Calculated properties

protonolysis reaction IrCl3 + (CH3)3CNH2 → Ir((CH3)3CNH)Cl2 + HCl in the gas phase / ωB97X-D3(BJ) / transition-state entropy relative to the separated reactants at 298 K and 1 bar for the triplet pathway -176.9 J/(mol K) / ZPE term in the triplet-channel enthalpy barrier referenced to infinitely separated reactants -9.6 kJ/mol
WC (P-6m2), Sn diffusing by the vacancy mechanism, on W's site, paired with a vacancy of W / DFT-r2SCAN (remark: this method missed its lab check) / extrinsic diffusion activation energy (fixed vacancy concentration) 3.26 eV
4H-SiC(000-1), with one H on each top C atom, after adsorbing 8.1 H per nm², 0.98 nm² cell / HSE06//r2SCAN+rVV10 (remark: a rebuilt layer, which a real surface needn't reach; on the hexagonally stacked one of this polytype's two terraces; r2SCAN+rVV10 missed its lab check on level shifts) / energy of the highest occupied electronic state in the slab's upper half, with the vacuum level at zero -5.08 eV / LUMO level of the upper half of the slab relative to vacuum -1.58 eV
rutile SnO$_2$, Co substituting for Sn ($\mathrm{Co_{Sn}}$), net spin 3 μB at charge 0 and 4 μB at charge -1, in a metastable form at charge 0 / DFT-r2SCAN (remark: a lower electronic state was found; such values missed their lab check) / Franck–Condon relaxation energy in charge state 0 after a vertical transition from charge state -1 0.73 eV / S$_{HR}$ in charge state 0, from the geometry of charge state -1 15 / ħω_eff, charge state q = 0, along the 0/-1 configuration coordinate 40 meV / Franck–Condon relaxation energy in charge state -1 after a vertical transition from charge state 0 0.89 eV / S$_{HR}$ in charge state -1, from the geometry of charge state 0 18 / ħω_eff, charge state q = -1, along the 0/-1 configuration coordinate 43 meV
ZnO(10-10) (wurtzite), hydroxylated, with 3.0 terminal OH/nm², 3.0 bridging OH/nm² and 3.0 H$_2$O/nm², B atom (in BCl2; bonded to 2 Cl, and to 2 O of the surface) of the adsorbed product of the step O-H* + BCl3 → O-BCl2* + HCl, coverage 0.75 per nm² / PBEsol ΔSCF on r2SCAN+rVV10 geometries (remark: its lab check passed, but had no case like this; the product may have lower forms) / B 1s binding energy (referenced to the vacuum level of the adsorbate-free surface, calibrated to one measured line) 197.57 eV
gas-phase dissociative ionization e⁻ + Nb(NtBu)F → Nb(NtBu) + F⁺ + 2 e⁻ / CCSD(T)//ωB97X-D3(BJ) (remark: not checked against measurements; some of this molecule's thresholds have a large triples correction) / thermodynamic energy threshold E$_{thr}$ at 0 K 23.34 eV
cubic Y$_2$O$_3$ (Ia-3), N-N pair ($\mathrm{N_{O}}$–$\mathrm{N_{O}}$), charge +2, spin 1, about C2 symmetry, nucleus: O with 4 Y at 2.28 to 2.32 Å, 2.92 Å from the atom with the most spin, mean of 2 alike / r2SCAN on HSE06 geometries (remark: in a test radical the isotropic part was over 25% off the all-electron value) / a$_{iso}$(¹⁷O) -2.63 MHz / anisotropic part b of the ¹⁷O hyperfine interaction (A∥ = a$_{iso}$ + 2b) -1.58 MHz
O vacancy adjacent to the Ge(001)/GeO$_2$ interface in model 2, 1.5 Å into the Ge from interface 1, total charge 0, reaction: Ge-Ge + H2 → Ge-H + H-Ge / r2SCAN + transition-state theory with a kT/h prefactor (remark: one path at one site in one model; the products have a lower arrangement; not checked against measurements) / log10 of the reverse-reaction rate per second with zero-point vibrational energy correction, 125 °C -2.3 / log10 of the reverse-reaction rate per second with zero-point vibrational energy correction, 400 °C 4.1
clean Ir(111) surface, C atom (in C5H4; bonded to 2 C, and to 2 Ir of the surface) of the adsorbed product of the step C5H5* → C5H4* + H* (earlier: Cp is adsorbed alone), coverage 0.98 per nm² / r2SCAN ΔSCF on r2SCAN+rVV10 geometries (remark: not checked against measurements; the product may have lower forms) / core-level C 1s binding-energy shift (relative to C bonded to H and 2 C in gaseous CpH, C-C 1.35 to 1.46 Å, after adding the adsorbate-free surface's work function) -0.67 eV / initial-state part of the C 1s shift (relative to C bonded to H and 2 C in gaseous CpH, C-C 1.35 to 1.46 Å, after adding the adsorbate-free surface's work function) 3.17 eV / final-state (screening) part of the C 1s shift (relative to C bonded to H and 2 C in gaseous CpH, C-C 1.35 to 1.46 Å, after adding the adsorbate-free surface's work function) -3.84 eV
clean Mo(110) surface, band of the symmetric C-H stretch of CH3 bonded to Ga (one mode per cell) at the reacting site after the step GaMe3 → GaMe2* + Me*, 1.1 nm² cell / r2SCAN+rVV10 (remark: such values missed their lab check in r2SCAN+rVV10; the product may have lower forms) / harmonic frequency 3012 cm-1 / 0→1 transition wavenumber (Morse oscillator estimate) 2883 cm-1 / harmonic band position after H → D exchange 2157 cm-1
adsorbed nickel atom on freestanding single-layer WS$_2$ (2H phase) under a biaxial tensile strain of 2% / DFT-HSE06 (remark: such sites, shapes and spins missed their lab check) / vertical height of Ni above the outermost atomic layer of the monolayer, charge state 0 0.95 Å / net Bader charge of Ni in the 0 charge state 0.29 e
α-quartz SiO2 (P3221), Hf on Si's site next to Hf on Si's site, in its lowest form at each charge / DD-r2SCAN (remark: the pair may not be bound; not checked against measurements) / lowest principal value of the force dipole tensor at defect charge q = 0 (positive when it dilates the crystal) 5.5 eV / middle principal value of the elastic dipole tensor P$_{ij}$ at q = 0 (positive = expands the crystal) 6.0 eV / largest eigenvalue of the defect force-dipole tensor at charge 0 (positive when the defect expands the lattice) 16.4 eV